DFT results

Within ωB97M-V/C-PCM//B3LYP-D4, the aqueous In–O cleavage reaction between NH2OH (reacting at its O site) and In(OH)2(H2O)-OIn(OH)2(H2O) (a molecular model of In2O3) (with 3 more explicit water molecules and 1 mol dm⁻³ etchant, entering group attaches to the metal first, not the most favourable route found) (remark: this method missed its lab check; the metal has fewer neighbors than in many solids, so may react far more easily than its film; the metal may hold too few waters; ωB97M-V's barriers on metals are below measured ones; forms with a further bridge, which can be much lower, were left out) is found to have a Gibbs free energy barrier at 25 °C (largest rise from the reactants or any preceding minimum) of 64.5 kJ mol⁻¹.

The Ti_Si-V_N complex in β-Si3N4 [P63/m, hexagonal] (charge 0, spin 1/2, on the N site with 3 Si at a mean 1.73 Å, about Cs symmetry, nucleus: Ti with 4 N at 1.91 to 2.75 Å, part of the defect and with the most spin) was studied in PBEsol on HSE06 geometries (remark: transition-metal guests' couplings missed their lab check; much of the isotropic part may be the PAW potential's error; the orbital term is left out, and may be large), where its isotropic hyperfine parameter a for ⁴⁷Ti equals 14.0 MHz.

Within PBEsol + Landauer transport, the CsCl-type NiAl(110) / 6 atomic planes of Ta-terminated anti-CdI2-type Ta2N(0001) / CsCl-type NiAl(110) junction (listed from the bottom up, matched at 8:11:8 surface cells, strained by up to 3.2%, each crystal's close-packed rows turned from the last one's by 8° then 8°) (remark: the same calculation in r2SCAN missed its lab check on sharp joins of pure metals; an idealized interface) is found to have a specific resistance of 2.21 fΩ m², a mean reflection coefficient for electrons of 69.6 % and an area-normalised Landauer conductance, G/A of 0.3153 ×10¹⁵ S/m².

gaseous CoFCl2 (name: dichlorofluorocobalt) was studied in ωB97X-D3(BJ), where its harmonic frequency 1 of 6 (lowest to highest) equals 111 cm-1, its harmonic frequency 2 of 6 (lowest to highest) equals 130 cm-1, its harmonic frequency 3 of 6 (lowest to highest) equals 144 cm-1, its harmonic frequency 4 of 6 (lowest to highest) equals 411 cm-1, its harmonic frequency 5 of 6 (lowest to highest) equals 477 cm-1 and its harmonic frequency 6 of 6 (lowest to highest) equals 716 cm-1.